Simulation summary

the gas-phase dissociative ionization e⁻ + Mg(OH)(OMe) → Mg(OH)⁺ + OCH3 + 2 e⁻ by CCSD(T)//ωB97X-D3(BJ) (remark: not checked against measurements) → thermochemical threshold energy at 0 K 11.55 eV
interstitial O in amorphous In-Ga-Zn-O with an In:Ga:Zn atomic ratio of 5:1:3, per-site values, averaged by HSE06 (relaxed in HSE06) (remark: a learned potential made the glass; not checked against measurements, and a related check on crystals missed; the RPA puts such levels lower in energy) → transition level below conduction band (0/-2) 0.76 eV
Pt2CuIn (P4/mmm), geometry optimized at the r²SCAN level by LAK + Boltzmann transport with a constant relaxation time (remark: the same calculation in r2SCAN missed its lab check on Hall coefficients for a constant mean free path) → ordinary weak-field Hall coefficient at 295 K (negative if electron-like) (field along a) 2.24 ×10⁻¹⁰ m³/C, ordinary weak-field Hall coefficient at 295 K (negative if electron-like) (field along c) 6.83 ×10⁻¹⁰ m³/C, ordinary weak-field Hall coefficient at 295 K (negative if electron-like) (averaged over directions) 3.77 ×10⁻¹⁰ m³/C
β-Si3N4 (P63/m), Ti on Si's site, net spin 0 μB at charge 0 and 1 μB at charge -1 by DD-r2SCAN (remark: such values missed their lab check) → emission width at 0 K (electron capture at charge 0) 0.62 eV, emission width at 0 K (hole capture at charge -1) 0.62 eV
SiO2 on Si3N4 (model 2), Si atom (bonded to 4 N at 1.67 to 1.72 Å; 1.7 Å into the amorphous Si3N4 from the interface) in a stack by PBEsol ΔSCF on HSE06 geometries (remark: atoms' shifts narrowly missed their lab check; one small model of the interface; the frozen core made Si's shifts 12% too large in test molecules) → core-level Si 2p binding-energy shift (relative to the mean line inside the amorphous Si3N4) -0.11 eV, initial-state part of the Si 2p shift (relative to the mean line inside the amorphous Si3N4) -0.24 eV, final-state (screening) part of the Si 2p shift (relative to the mean line inside the amorphous Si3N4) 0.13 eV
the reaction SiCl2I* → SiCl2* + I* on Ni/Si-terminated NiSi(111) by r2SCAN+rVV10//rev-vdW-DF2 (remark: the same calculation in rev-vdW-DF2 missed its lab check) → activation barrier from the adsorbed reactant 0.09 eV
unsupported (-111) nanosheet comprising 3 cationic layers of m-ZrO2 (P21/c), each surface carrying 4 added H2O per 44 Å² by r2SCAN+rVV10 (remark: not checked against measurements; some molecules are loosely bound and turn easily; sensitive to the arrangement of H) → mean cation Bader charge in cation layer 1 (counted from the face with the higher vacuum level) 2.67 e, mean cation Bader charge in cation layer 2 (counted from the face with the higher vacuum level) 2.67 e, mean cation Bader charge in cation layer 3 (counted from the face with the higher vacuum level) 2.68 e
nitrided SiO2 on 4H-SiC(11-20), N atom (bonded to 3 Si at 1.76 to 1.78 Å; 1.8 Å from the defect's centre; 0.9 Å into the 4H-SiC from the interface) at a Si dangling bond (backed by two C and one N) (charge 0; spin moment 1 μB; 0.7 Å into the 4H-SiC from the interface) in a stack by PBEsol ΔSCF on HSE06 geometries (remark: atoms' shifts narrowly missed their lab check; one small model of the interface; the mean of any spin-split line) → core-level N 1s binding energy (from the valence band maximum of 4H-SiC, calibrated to one measured line) 396.66 eV
CsCl-type NiAl(110) / C54 TiSi2(001) junction, stack given bottom-up, 8 surface cells matched to 5, strains of up to 1.9%, close-packed rows twisted 24° from one crystal to the next, shortest axis a, longest axis c by LAK + Landauer transport (remark: the same calculation in r2SCAN missed its lab check on sharp joins of pure metals; an idealized interface) → specific resistance 2.72 fΩ m², mean electron reflection probability (incident from the lower NiAl) 76.0 %, mean electron reflection probability (incident from the upper TiSi2) 55.8 %, Landauer conductance per area 0.2427 ×10¹⁵ S/m²
single Mn adatom on clean GaN(10-10) by transition-state theory on HSE06//r2SCAN+rVV10 (remark: the same calculation in r2SCAN+rVV10 missed its lab check on barriers; the prefactor is assumed, and may be tenfold off) → rate per path of hopping in the second easiest direction (25 °C) 6.6e-11 s⁻¹, rate per path of hopping in the second easiest direction (100 °C) 3.4e-06 s⁻¹, rate per path of hopping in the second easiest direction (250 °C) 0.88 s⁻¹, rate per path of hopping in the second easiest direction (400 °C) 940 s⁻¹
gas-phase reaction GeCl4 + HF → GeFCl3 + HCl by r2SCAN-D4//PBE0-D3(BJ) → reaction enthalpy at 298 K 0.9 kJ/mol
aqueous conversion of [FeF3(H2O)2]⁻ (trigonal bipyramidal, quintet) to [FeF3(H2O)]⁻ (tetrahedral, quintet), stoichiometry completed with H₂O(l) by LC-ωPBE-D3(BJ)/SMD//B3LYP-D4 with no outer waters (remark: not checked against measurements) → standard Gibbs energy change at 25 °C -9.5 kJ/mol
single Cl-for-O substitution in an amorphous oxide with cation composition In:Ga:Zn = 10:1:1, O site, d(O–Ga) = 1.86, 1.87 Å and d(O–Zn) = 1.97 Å in the pristine structure, EF = E_CBM, chemical potentials from ½Cl2 and ½O2 by hybrid DFT (HSE06) (remark: a learned potential made the glass; not checked against measurements; one site in one model; includes a lasting rearrangement of the glass) → formation energy (charge +1) 0.93 eV
amorphous oxide of Ga and Zn in the atomic ratio 5:1, Ga atom (bonded to 5 O; to 4 O without the defect; 2.30 Å from the defect) at interstitial H (charge -1; as a hydroxyl; nearest metals Ga at 2.3 Å, Ga at 2.4 Å, Ga at 2.4 Å, Ga at 2.9 Å and Ga at 3.0 Å) by DFT (r2SCAN) (remark: such values missed their lab check; a learned potential made the glass; metals trap two of the electrons, and in HSE06 such forms are almost never as stable as charge +1) → quadrupole coupling C_Q of ⁷¹Ga 12.4 MHz, field-gradient asymmetry η 0.36
tungstenite (WS2) (P6_3/mmc), tungsten-site zirconium by hybrid DFT (HSE06) → highest stable charge 0.00 e, lowest stable charge -2 e
AlH3 adsorbed on Rh(111) by optB88-vdW//rev-vdW-DF2 (remark: the same calculation in rev-vdW-DF2 missed its lab check on binding energies) → harmonic free energy of adsorption at 10 Pa (200 °C) -2.41 eV, harmonic free energy of adsorption at 10 Pa (300 °C) -2.18 eV, harmonic free energy of adsorption at 10 Pa (400 °C) -1.95 eV
gas-phase addition reaction of MoOF4 with CH3OH giving Mo(CH3O)(OH)F4 by transition-state theory with Eckart tunneling on PBE0-D3(BJ)//ωB97X-D3(BJ) (ωB97X-V for some structures) (remark: not checked against measurements; may be far slower at low pressure) → log10 of the rate constant in cm³ molecule⁻¹ s⁻¹ (100 °C, high-pressure limit) -24.4, log10 of the rate constant in cm³ molecule⁻¹ s⁻¹ (200 °C, high-pressure limit) -22.3, log10 of the rate constant in cm³ molecule⁻¹ s⁻¹ (300 °C, high-pressure limit) -20.9, log10 of the rate constant in cm³ molecule⁻¹ s⁻¹ (400 °C, high-pressure limit) -19.9
P adsorbed on a freestanding phosphorene monolayer by dielectric-dependent range-separated hybrid r2SCAN → most stable charge with Fermi level in mid gap 0.00 e, highest stable charge 1 e, lowest stable charge -1 e
gas-phase reaction MoO2Br2 + SiF(OSiH3)3 → MoO(OSi(OSiH3)3)Br2F, second reactant: a molecular model of a fluoride; surface modeled: silica by ωB97M-V//ωB97X-D3(BJ) (remark: not checked against measurements; part of the path wasn't followed, so the barrier may be higher) → activation enthalpy at 298 K (from separated reactants, singlet path) 79.2 kJ/mol
zinc-blende InP (F-43m), Re on In's site, neutral, 1e20 defects/cm³ by PBEsol (partly with r2SCAN force constants) + T-matrix and Boltzmann transport (remark: the same calculation in r2SCAN missed its lab check; from a small supercell, whose images affect the defect strongly) → mean phonon-defect scattering rate from the force-constant change alone (0.5 THz) 0.0062 ns⁻¹, mean phonon-defect scattering rate from the force-constant change alone (1 THz) 0.53 ns⁻¹, mean phonon-defect scattering rate from the force-constant change alone (1.5 THz) 20 ns⁻¹, mean phonon-defect scattering rate from the force-constant change alone (2 THz) 52 ns⁻¹, mean phonon-defect scattering rate from the force-constant change alone (3 THz) 14 ns⁻¹
Ta2Si (I4/mcm), monocrystalline with (111) top facet, current flow along [10-1], zero surface specularity by r2SCAN + a Boltzmann size-effect model (remark: not checked against measurements; its bulk resistivity comes from a calculation that missed its lab check) → square-wire resistivity at 295 K (5 nm wide) 70.5 μΩ cm, square-wire resistivity at 295 K (10 nm wide) 53.2 μΩ cm, square-wire resistivity at 295 K (20 nm wide) 44.6 μΩ cm
H-passivated Si(100)-2×1 with each dimer atom bonded to one H, reaction Si-H* + PH3 → Si-PH2* + H2, 1.18 nm² supercell by r2SCAN+rVV10 → length of the new P-Si bond in the product 2.27 Å
surface decomposition of SiI2N(CH3)2* to SiIN(CH3)2* + I* on the Si termination of TaSi2(10-12) by optB88-vdW//rev-vdW-DF2 (remark: the same calculation in rev-vdW-DF2 missed its lab check) → activation barrier from the adsorbed reactant 0.33 eV
amorphous In-Ga-Zn oxide (In:Ga:Zn = 3:1:2), H atom (neighbours Ga at 1.68 Å (which has 4 O), In at 1.90 Å (5 O), Zn at 2.16 Å (4 O); nearest O at 2.41 and 2.44 Å) at interstitial H (charge -1; as H on metal; nearest metals Ga at 1.7 Å, In at 1.9 Å, Zn at 2.2 Å, Ga at 3.0 Å and In at 3.4 Å) by DFT (r2SCAN) (remark: such values missed their lab check, which had only other elements; a learned potential made the glass; the structure isn't a minimum in HSE06; usually not the lowest form at this charge) → quadrupole coupling C_Q of ²H 0.077 MHz, field-gradient asymmetry η 0.27
the aqueous oxidation of the Ge-Ge bond of Ge(GeH3)(OH)2-GeH3 (a cluster model of germanium) by ClO⁻, 3 further explicit waters, etchant at 1 mol/L, multistep oxidation by r2SCAN-D4/SMD//B3LYP-D4 (remark: this method missed its lab check) → Gibbs energy of the reactant complex relative to the separated reactants (25 °C) 14.4 kJ/mol, Gibbs energy of the first transition state relative to the separated reactants (Ge-O forms, 25 °C) 38.3 kJ/mol, Gibbs energy of the intermediate relative to the separated reactants (adduct, 25 °C) 30.3 kJ/mol, Gibbs energy of the second transition state relative to the separated reactants (Ge-O forms, Ge-Ge breaks and O-Cl breaks, 25 °C) 40.5 kJ/mol, Gibbs energy of the product complex relative to the separated reactants (25 °C) -343.3 kJ/mol
the product complex of the gas-phase protolysis InF3 + HI → InF2I + HF, singlet by PW6B95-D3(BJ)//ωB97X-D3(BJ) (remark: not checked against measurements) → enthalpy at 298 K relative to the separated reactants -151.6 kJ/mol
α-cristobalite SiO2(101) with 4.9 single silanols per nm², surface O atom (bonded to H, and to C of the adsorbate; donating an H bond to O; 0.5 Å above the adsorbate-free surface's top heavy atom) beside reacted HNCO (turned into CH2NO2 (with OH from the slab, on Si)), coverage 0.61 per nm² by PBEsol ΔSCF on r2SCAN+rVV10 geometries (remark: its lab check passed, but had no case like this; other products may be lower) → core-level O 1s binding energy (from the vacuum level of the adsorbate-free surface, calibrated to one measured line) 539.48 eV, core-level O 1s binding-energy shift (relative to the substrate's own line) 1.53 eV
the gas-phase dissociation Si(NH2)(NMe2) → Si(NH2) + NMe2 by PBE0-D3(BJ)//ωB97X-D3(BJ) (remark: not checked against measurements) → bond dissociation energy at 0 K 3.58 eV
gaseous GaCl2(AsH3), name: (arsine)dichlorogallium by ωB97M-V without VV10//ωB97X-D3(BJ) → dipole moment 4.87 D
WSi2 (I4/mmm), Si substituting for W at the (110) stacking fault, fault vector 1/4[1-11] by DFT (r2SCAN) → Bader charge of Si (on the site nearest the fault plane) 0.03 e, distance from Si to its nearest atom (on the site nearest the fault plane) 2.442 Å, Bader charge of Si (far from the fault) 0.12 e, distance from Si to its nearest atom (far from the fault) 2.602 Å, relaxation volume (far from the fault) 2.6 Å³
a free-standing (11-20) film of 4 cation layers cut from α (corundum, R-3c) Al2O3, indexed on a 4.8 × 4.8 × 13.0 Å cell, bare by PBEsol on r2SCAN+rVV10 geometries (remark: not checked against measurements) → surface energy (mean of both faces) 2.2 J/m2, energy relative to the bulk α (corundum, R-3c) phase 596.9 meV per cation, magnitude of the difference between its faces' vacuum levels 0.00 eV
Cl2 on Mo(110) with one threefold-hollow O per two surface Mo atoms in a (2×1) arrangement, coverage 0.89 per nm², reacted: split into 2 × Cl (on Mo), 1 Cl-Cl bond opened by r2SCAN+rVV10 → nonlocal dispersion term of the adsorption energy -0.40 eV